Computed values

| Formula | Space group | Case | Method | Remark | Result |
|---|---|---|---|---|---|
| Ta2NbGa2 | P4/mbm, No. 127 | Ta-site Hf, sublattice concentration 1/12 | DFT (PBEsol) | - | D(E) averaged from about 0.4 eV below to about 0.4 eV above E_F 0.403 states/eV per atom |
| K8Au4P2BiSb | Imm2 | - | HSE06 hybrid DFT | - | crystal density 4.793 g/cm³; average distance from each atom to its closest neighbor 2.943 angstrom; unit-cell edge length a 10.29 angstrom; cell length b 13.20 angstrom; c-axis length 7.619 angstrom; average distance d_avg from Bi to the 2 nearest atoms 2.751 angstrom |
| Hf2S | P63/mmc, No. 194 | Hf-site Sb, sublattice concentration 1/16 | DFT-LDA | doubtful: it includes the strain energy of another functional's geometry | energy of substitution 1.42 eV |
| GdCu4In | F-43m, No. 216 | neutral Gd vacancy, supercell of 24 atoms | HSE12s | doubtful: the k-mesh, or the interpolation on it, may be too coarse | total magnetization of the cell 21 μB |
| GeSi7 | Pmn21 | neutral Si vacancy (site 7 of 7), 32-atom cell, Si-rich | SevenNet-0 (machine-learned potential) | - | defect formation enthalpy ΔH_f 1.42 eV |
| VMo3B4 | Pm, No. 6 | - | optB88-vdW | doubtful: it includes the strain energy of another functional's geometry | mixing enthalpy with respect to Pnma VB and Pnma MoB -10.43 meV atom⁻¹ |
| La4PtSeS2 | P2/m, No. 10 | - | r2SCAN meta-GGA | - | unit-cell edge length a 7.402 angstrom; cell length b 4.174 angstrom; c-axis length 7.457 angstrom |
| Ti5MoCu2 | I4/mmm, No. 139 | - | r2SCAN meta-GGA | - | D(E) averaged from about 0.4 eV below to about 0.4 eV above E_F 1.266 states/eV per atom |